Calculated properties

LAK on r²SCAN geometries run on a-InGaZnO4 (cooling rate 3 K/ps), metal atom (of those within 4 Å) whose 1s level changes most at an O vacancy (charge +2) (remark: such values missed their lab check, which had only other elements; a learned potential made the glass; some sites include a lasting rearrangement of the glass) finished: size of the quadrupole coupling C_Q of ¹¹⁵In (mean over 15 sites where that is In) = 264 MHz, size of the quadrupole coupling C_Q of ¹¹⁵In (lowest of 15 sites where that is In) = 92 MHz, size of the quadrupole coupling C_Q of ¹¹⁵In (highest of 15 sites where that is In) = 469 MHz, scatter (1σ) of the size of the quadrupole coupling C_Q of ¹¹⁵In (over 15 sites where that is In) = 112 MHz, size of the quadrupole coupling C_Q of ¹¹⁵In (mean over the 5 sites where it's bonded to 4 O) = 279 MHz, size of the quadrupole coupling C_Q of ¹¹⁵In (mean over the 7 sites where it's bonded to 5 O) = 269 MHz